We ran RPBE//rev-vdW-DF2 on (CH3)3CNH2* → (CH3)3CNH* + H* on EtCp-precovered Mo(110) (2.3 EtCp/nm²) (slab cell with a surface area of 1.75 nm²) (remark: the clean surface's cell may differ in width) and found that its transition-state destabilization relative to the clean surface, both energies referenced to the gas (positive = less stable) is 1.13 eV.
When the reaction N2H4* → NH2NH* + H* on Ir(211) precovered with 1.6 acac per nm² (1.82 nm² cell, acac: acetylacetonate) is calculated with r2SCAN+rVV10//rev-vdW-DF2 (remark: the same calculation in rev-vdW-DF2 missed its lab check on clean surfaces' barriers; the layer has a lower arrangement that the search missed; the layer rearranges into a lower form than its reference; the search may have missed a lower arrangement of the layer; the clean surface's cell may differ in width), the transition-state destabilization relative to the clean surface, both energies referenced to the gas (positive = less stable) is 0.10 eV.
We ran RPBE//rev-vdW-DF2 on the elementary step H2O* → OH* + H* on C2H5-covered Ru(10-15) with 5.9 preadsorbed C2H5 per nm² (slab cell with a surface area of 1.35 nm²) (remark: the layer has a lower arrangement that the search missed; the search may have missed a lower arrangement of the layer; it binds differently on the clean surface) and found that its transition-state destabilization relative to the clean surface, both energies referenced to the gas (positive = less stable) is 0.93 eV.
When Rh(CH2CHCH2)3* dissociation to Rh(CH2CHCH2)2(CH2CHCH)* + H* on O/Rh(111) with 10.2 O atoms/nm² (slab cell with a surface area of 1.57 nm²) is calculated with r2SCAN+rVV10//rev-vdW-DF2 (remark: the same calculation in rev-vdW-DF2 missed its lab check on clean surfaces' barriers; the clean surface was searched harder than the layer; the slab's lower magnetic state isn't used; it binds differently on the clean surface), the transition-state destabilization relative to the clean surface, both energies referenced to the gas (positive = less stable) is -0.16 eV.